Calculated properties

ZrSe3 (space group P21/m, No. 11), two-dimensional crystal, 2 ML / PBE+D3(BJ) (remark: doubtful) / density of states within about 0.2 eV of the Fermi level 0.095 states/eV per atom